DFT results

With PBE0-D3(BJ)//ωB97X-D3(BJ), we obtain for the gas-phase dissociative electron attachment e⁻ + TiEtCl2 → TiCl2 + C2H5⁻ (remark: not checked against measurements) a 0 K thermochemical limit for the reaction of 2.71 eV.
With PBE0-D3(BJ)//ωB97X-D3(BJ), we obtain for gaseous PhPO3H2 (name: phenylphosphonic acid) a first vertical ionization energy of 9.47 eV.
Calculations on Co on N's site in TiAlN2 [I41/amd] (an ordered alloy) with PBEsol on r2SCAN geometries (remark: not checked against measurements) yield a solution energy of Co relative to bulk Co and N2 of 7.13 eV.
With DFT (LDA), we obtain for wurtzite Ga0.75Sc0.25N with Gd on 8.33% of the cation sites (stress-free, one quasi-random Ga32Sc12Gd4N48 cell, lowest unconstrained path found for polarization reversal in 48 formula units) (remark: not checked against measurements) a ferroelectric switching barrier of 77.8 meV per formula unit.